Simulation summary

Task: estimate the PBEsol result for LiMgZrAu (F-43m, no. 216).
Answer: formation enthalpy -0.40 eV/atom

Task: estimate the HSE06 result for NiAg7 (Fm-3m, no. 225).
Answer: formation enthalpy 0.13 eV/atom